Calculations on the (110) surface of TiHfCN (P4/mmm) (4.5 Å film) with PBE (remark: doubtful: it includes the strain energy of another functional's geometry) yield a surface energy γ of 1.45 J m-2.
With r2SCAN+D3(BJ), we obtain for a (110)-oriented B2 CsBr surface (film 6.0 angstroms in thickness) (remark: doubtful: it includes the strain energy of another functional's geometry) a surface energy γ of 0.22 J m-2.
With PBEsol, we obtain for a (111)-oriented Al3Zn surface (Pm-3m) (film 7.0 angstroms in thickness) (remark: doubtful: it includes the strain energy of another functional's geometry) a surface energy γ of 0.88 J m-2.
Calculations on a (10-10)-oriented NiFe surface (R-3m) (film 5.7 angstroms in thickness) with EAM (force field) yield a surface energy γ of 1.78 J m-2.
With PBE, we obtain for the (11-20) surface of RbAsF6 (R-3) (11.7 Å film) a surface energy γ of 0.07 J m-2.
With PBE+D3(BJ), we obtain for a (11-20)-oriented InAl4P5 surface (R3m) (film 3.9 angstroms in thickness) (remark: doubtful: it includes the strain energy of another functional's geometry) a surface energy γ of 0.90 J m-2.
With rSCAN, we obtain for a (11-20)-oriented NiCo2SiGe surface (P3m1) (film 7.6 angstroms in thickness) (remark: doubtful: it includes the strain energy of another functional's geometry) a surface energy γ of 1.87 J m-2.
With RPBE, we obtain for a (11-20)-oriented layered LiCoO2 surface (R-3m) (film 5.6 angstroms in thickness) a surface energy γ of 1.87 J m-2.
With PBE, we obtain for a (010)-oriented TiNbO4 surface (Pnc2) (film 4.7 angstroms in thickness) (remark: doubtful: it includes the strain energy of another functional's geometry) a surface energy γ of 1.26 J m-2.
With r2SCAN, we obtain for the (101) surface of L10 PdZn (P4/mmm) (8.9 Å film) (remark: doubtful: it includes the strain energy of another functional's geometry) a surface energy γ of 1.34 J m-2.
With PBE, we obtain for a (100)-oriented W3Mo2 surface (C2/m) (film 13.0 angstroms in thickness) a surface energy γ of 3.38 J m-2.
With PBE, we obtain for a (101)-oriented InTe surface (I4/mcm) (film 10.8 angstroms in thickness) (remark: doubtful: it includes the strain energy of another functional's geometry) a surface energy γ of 0.31 J m-2.
With PET-OMat-S (machine-learned potential), we obtain for a (100)-oriented LaIrSi3 surface (I4mm) (film 4.3 angstroms in thickness) a surface energy γ of 1.24 J m-2.
Calculations on a (110)-oriented MoGeSi surface (I4mm) (film 11.5 angstroms in thickness) with PET-OMat-S (machine-learned potential) yield a surface energy γ of 1.66 J m-2.
Calculations on a (010)-oriented η2-AlCu surface (film 4.0 angstroms in thickness) with MACE-MPA-0 (machine-learned potential) yield a surface energy γ of 1.13 J m-2.
With MACE-MPA-0 (machine-learned potential), we obtain for a (100)-oriented RuCoSi2 surface (P21) (film 13.7 angstroms in thickness) a surface energy γ of 2.37 J m-2.